GGA-PBE run on HfN4TiZr2 (Cm, #8), superlattice with a 1 + 1 repeat finished: average nearest-neighbor distance around Hf (CN = 6) = 2.251 Å, average nearest-neighbor distance around Ti (CN = 6) = 2.223 Å
GGA-PBEsol run on HfGeSi2O8 (Pmm2), 2 + 2 superlattice finished: average nearest-neighbor distance around Hf (CN = 6) = 2.016 Å
GGA-PBE run on ordered Hf0.5Zr0.5O2 (Pmma, #51), superlattice with a 2 + 2 repeat finished: average nearest-neighbor distance around Hf (CN = 6) = 2.091 Å
r²SCAN run on CHfNZr (Pm, #6), superlattice with a 2 + 2 repeat finished: average nearest-neighbor distance around Hf (CN = 6) = 2.295 Å, average nearest-neighbor distance around Zr (CN = 6) = 2.324 Å